First-principles data

| compound | space group | case | functional | remark | CBM effective mass [m₀] |
|---|---|---|---|---|---|
| ilmenite-type MgGeO3 | - | - | AM05 | - | 0.35 |
| SnSSe | C2/m | freestanding sheet, thickness 1 layer | r²SCAN+D3(BJ)-ATM | - | 0.34 |
| Cr2AsPS8 | Cm | - | r²SCAN+rVV10 | doubtful | 0.59 |
| Cu2SiSeTe2 | Cmc21 | - | PBEsol | doubtful: the gap is so narrow that the bands may be inverted | 0.39 |
| Ga2InAl5P2As6 | Cm | - | r²SCAN | - | 0.13 |
| Ga2Se3S2 | Cm | - | HLE17 | doubtful | 0.47 |
| titanite-type AlCaSiO4F | - | - | optB86b-vdW | - | 0.49 |
| GaAl3SbPAs2 | Amm2 | - | SCAN | doubtful: the cell isn't fully relaxed | 0.25 |
| InAsS3 | Immm | - | LDA | - | 1.00 |
| CsRbCaH4 | Cmcm | - | PBEsol | - | 0.73 |
| SnZrHf2S8 | C2/m | freestanding sheet, 2-layer-thick film | r²SCAN+D3(BJ)-ATM+SOC | - | 0.39 |
| TiHf2O6 | P42/mnm | - | LDA | doubtful | 2.28 |
| PbBrI | P-62m | - | r²SCAN | - | 0.28 |
| GaAl3BAs5 | R3m | - | r²SCAN+D4 | - | 0.12 |
| Mo2SSe2Te | Cm | freestanding sheet, thickness 1 layer | rVV10 | - | 0.66 |
| AgBSe2 | P-1 | - | v2-sregTM | - | 0.37 |